First-principles data

Q: What does PBEsol give for Sr2HfSnO6 (space group No. 87) ((001) in-plane biaxial strain of +3%)?
A: The calculated smallest direct gap is 3.701 eV.

Task: estimate the PBEsol result for YPaO4 (space group I41/amd).
Answer: hole mass (harmonic mean over directions) 1.137 m_e, shear modulus (Hill average) 89.22 GPa, Young's modulus (Hill average) 234.4 GPa, elastic constant C11 399.1 GPa and elastic constant C12 105.3 GPa

Q: What does SevenNet-l3i5 (machine-learned potential) give for Ba2NbRuO6 (space group Fm-3m)?
A: The longitudinal speed of sound in a polycrystal is 6.219 km/s, the transverse speed of sound in a polycrystal is 3.255 km/s and the elastic Debye temperature is 450.9 K.

Q: What does PET-MAD-S 1.6 (machine-learned potential) give for Ag2TaNbO6 (space group No. 148) (-1% uniaxial deformation along [0001])?
A: The volume is 12.0 Å³/atom.

Q: What does Stillinger-Weber (force field) give for ordered ZnS0.625Se0.375 (space group No. 156)?
A: The elastic constant C44 is 28.11 GPa, the Poisson's ratio (Hill average) is 0.339, the longitudinal speed of sound in a polycrystal is 5.225 km/s, the transverse speed of sound in a polycrystal is 2.580 km/s and the elastic Debye temperature is 312.8 K.

Q: What does PBE give for AgTlTeO3 (space group Iba2) (+1.12% shear strain between [100] and [010])?
A: The hole mass (harmonic mean over directions) is 3.582 m_e.

Q: What does PET-OMAD-S (machine-learned potential) give for Sn3STe2 (space group No. 164)?
A: The elastic constant C44 is 44.64 GPa.

Q: What does PBE give for ZrNb2TaSi8 (space group No. 21)?
A: The volume is 15.2 Å³/atom.